| Formula | System | Functional | Remark | Quadrupole coupling C_Q of ¹⁷O [MHz] | Field-gradient asymmetry η |
|---|---|---|---|---|---|
| low-density a-InGaZnO₄ (ρ = 5.53 g/cm³) | O atom (bonded to 1 In and 2 Ga; 3.13 Å from the defect) at an O vacancy (charge 0; the missing O was bonded to 4 In; nearest metals In at 2.0 Å, In at 2.1 Å, In at 2.5 Å, In at 2.5 Å and Ga at 3.5 Å) | DFT (r2SCAN) | such values missed their lab check; a learned potential made the glass | 6.07 | 0.20 |